First-principles data

With HSE, we obtain for the vacancy-Sc pair (VO–ScHf) in monoclinic HfO2 in P21/c (charge +2, spin 1/2, on the O site with 3 Hf at a mean 2.08 Å, about C1 symmetry, nucleus: Hf with 7 O at 2.03 to 2.23 Å, 2.19 Å from the atom with the most spin) (remark: the isotropic part lacks core polarization) a ¹⁷⁷Hf isotropic hyperfine parameter a_iso of -12.5 MHz and a dipolar ¹⁷⁷Hf hyperfine coupling constant T (A∥ = a_iso + 2T) of -0.36 MHz.